Simulation summary

MnAu2 in #139, at 10 GPa
functional: DFT (PBE)
DOS within ~0.2 eV of E_F: 0.304 states/eV per atom
average Fermi velocity: 8.148 10⁵ m/s
spin polarization near E_F: -0.48 %
maximum local spin moment: 3.790 Bohr magnetons
intraband plasma frequency ω_p (isotropic average): 6.514 eV
basal-plane Drude plasma energy ħω_p: 6.650 eV
measured: MnAu2 (tetragonal, I4/mmm) at ambient pressure: ordered moment 3.04 μB (for Mn, 290 K)

TaTi3Si4 in Pmmm
functional: WC
DOS within ~0.2 eV of E_F: 0.558 states/eV per atom

YScPb in #139, -2.25% biaxial strain in the (001) plane, other dimensions held
functional: DFT (PBE)
DOS within ~0.2 eV of E_F: 1.349 states/eV per atom
E_strained − E_unstrained: 12.77 meV/atom
mean in-plane stress σ_∥ (positive = tensile): -3.438 GPa

AuNiPdSn in #156
functional: DFT (r2SCAN)
DOS within ~0.2 eV of E_F: 0.465 states/eV per atom
average Fermi velocity: 5.191 10⁵ m/s

Hf2Zr3N5 in #166
functional: revPBE
DOS within ~0.2 eV of E_F: 0.341 states/eV per atom

MnNbAs2 in #164, +2% biaxial strain in the (0001) plane, other dimensions held
functional: PW91
DOS within ~0.2 eV of E_F: 0.726 states/eV per atom
average Fermi velocity: 2.977 10⁵ m/s
spin polarization near E_F: -28.07 %
maximum local spin moment: 2.460 Bohr magnetons

WMoN2 in #156
functional: DFT (PBEsol)
DOS within ~0.2 eV of E_F: 0.640 states/eV per atom

GaS in #225, on the lattice of GaSe
functional: DFT-LDA
DOS within ~0.2 eV of E_F: 0.473 states/eV per atom